Computed values

[PBEsol on HSE06 geometries] rutile tin dioxide, Ga_Sn center, charge +1, spin 1, about C2v symmetry, nucleus: Sn with 6 O at 2.01 to 2.19 Å, 2.19 Å from the atom with the most spin, mean of 2 alike (remark: not a gapped ground state in this method; the isotropic part lacks core polarization): a_iso(¹¹⁹Sn) = 75.5 MHz, axial component b of the tin-119 hyperfine tensor (A∥ = A_iso + 2b) = 1.79 MHz